Calculations on LuAg4 [I4/m] with r²SCAN yield a shear modulus of 34 GPa and a Young's modulus of 91 GPa.
Calculations on C3Ti2V [I4/mmm, no. 139] with r²SCAN yield a shear modulus of 206 GPa and a Young's modulus of 497 GPa.
Calculations on RbAlSi [P63/mmc] with r²SCAN+rVV10 yield a shear modulus of 25.3 GPa and a Young's modulus of 61.3 GPa.
With r²SCAN, we obtain for AlNZr3 [Cmcm, no. 63] a shear modulus of 97 GPa and a Young's modulus of 239 GPa.
With PBE, we obtain for Hf2Ni [I4/mcm, no. 140] a shear modulus of 20 GPa and a Young's modulus of 58 GPa.
With PBE, we obtain for B2Nb2Os5Sn [P4/mbm, no. 127] a shear modulus of 138 GPa and a Young's modulus of 357 GPa.
With r²SCAN+U, we obtain for FeLiMg2O4 [I4/mmm, no. 139] a shear modulus of 118 GPa and a Young's modulus of 283 GPa.
Calculations on As7K4Li3O42Te7 [P3, no. 143] with r²SCAN+rVV10 yield a shear modulus of 31 GPa and a Young's modulus of 78 GPa.
Calculations on GdFe3B2 [P6/mmm] with r²SCAN yield a shear modulus of 79.3 GPa and a Young's modulus of 205 GPa.
With r²SCAN, we obtain for B2Os3Re [P3m1, no. 156] a shear modulus of 235.4 GPa and a Young's modulus of 587 GPa.
Calculations on NaSe2Ta [P63/mmc, no. 194] with r²SCAN yield a shear modulus of 47 GPa and a Young's modulus of 116 GPa.
Calculations on antiperovskite AlCSc3 with r²SCAN yield a shear modulus of 90.4 GPa and a Young's modulus of 211 GPa.
With r²SCAN, we obtain for Hg2IrOs2Zn [P4/mmm, no. 123] a shear modulus of 54 GPa and a Young's modulus of 149 GPa.
Calculations on Co4Ge2Hf [P42/mnm, no. 136] with PBE yield a shear modulus of 70 GPa and a Young's modulus of 186 GPa.
Calculations on O11Tl4U3 [C2/m, no. 12] (ISPIN = 1) with r²SCAN yield a shear modulus of 14 GPa and a Young's modulus of 37 GPa.
With r²SCAN+rVV10, we obtain for CsAuBiAs [Cmc21] a shear modulus of 7.8 GPa and a Young's modulus of 21 GPa.